Calculated properties

## ZnPdSc [Cmcm, no. 63], r²SCAN geometry, a < c < b setting
r2SCAN+SOC + Boltzmann transport with a constant relaxation time results
remark: the same calculation in r2SCAN missed its lab check on Hall coefficients for a constant mean free path; the mean Hall coefficient's sign depends on the scattering that is assumed
initial slope dρ_H/dB of the ordinary Hall resistivity for B ∥ a at 295 K (negative if electron-like): -0.241 ×10⁻¹⁰ m³/C
normal Hall coefficient at 295 K (low field along b, negative for n-type conduction): -0.479 ×10⁻¹⁰ m³/C
initial slope dρ_H/dB of the ordinary Hall resistivity at 295 K for B ∥ c (negative if electron-like): -0.666 ×10⁻¹⁰ m³/C
orientationally averaged weak-field ordinary Hall coefficient at 295 K: -0.462 ×10⁻¹⁰ m³/C